DFT results

Pb3LaSe4 (space group Cmmm) | DFT (r2SCAN) | density of states N(E) averaged over approximately E<sub>F</sub> ± 0.2 eV: 0.370 states/eV per atom
AgIn5 (space group Cmmm), +0.8% biaxial strain in the (100) plane | DFT-PBEsol | density of states N(E) averaged over approximately E<sub>F</sub> ± 0.2 eV: 0.423 states/eV per atom | strain energy: 0.636 meV/atom | half-trace of the in-plane stress tensor (compression negative): 0.492 GPa
Bi2RuScO6 (space group P4/mmm, tetragonal), at the lattice parameters of Bi2RuFeO6 | LDA+SOC | density of states N(E) averaged over approximately E<sub>F</sub> ± 0.2 eV: 0.528 states/eV per atom
Hg2 S1 Se2 Sn2 Te1 (space group Cm, monoclinic) | vdW-DF-C09 | density of states N(E) averaged over approximately E<sub>F</sub> ± 0.2 eV: 0.192 states/eV per atom
TiIrCo<sub>4</sub> intermetallic (space group F-43m, cubic), +2.4% uniaxial strain along [001] | WC | density of states N(E) averaged over approximately E<sub>F</sub> ± 0.2 eV: 1.234 states/eV per atom | spin polarization P close to the Fermi level: -57.78 % | maximum spin magnetic moment on a single atom: 1.490 μ_B
MnFe<sub>5</sub>PtCo intermetallic (space group Amm2, orthorhombic) | PBEsol+SOC | density of states N(E) averaged over approximately E<sub>F</sub> ± 0.2 eV: 0.813 states/eV per atom | maximum spin magnetic moment on a single atom: 2.842 μ_B | maximum absolute site-resolved orbital moment m<sub>orb</sub>: 0.079 μ_B
Sc<sub>4</sub>CoCu<sub>2</sub>Ga intermetallic (space group R-3m, rhombohedral), -1.2% biaxial strain in the (10-10) plane | hybrid DFT (HSE06) | density of states N(E) averaged over approximately E<sub>F</sub> ± 0.2 eV: 0.482 states/eV per atom | strain energy: 2.593 meV/atom | half-trace of the in-plane stress tensor (compression negative): -2.034 GPa
MnPtCu2 (space group P4/mmm) | HSE03 | density of states N(E) averaged over approximately E<sub>F</sub> ± 0.2 eV: 0.170 states/eV per atom | spin polarization P close to the Fermi level: -6.87 % | maximum spin magnetic moment on a single atom: 4.339 μ_B